Calculated properties

Calculations on a nearest-neighbor C_Si–Al_Si pair in c-Si (defect charge -1, point group C3v) with HSE06 at r²SCAN's lattice yield a mean distance from C to 3 Si neighbours (for the defect's C, 64-site cell, one k-point) of 1.979 Å and a bond length Al-C (at the defect, 64-site cell, one k-point) of 2.099 Å.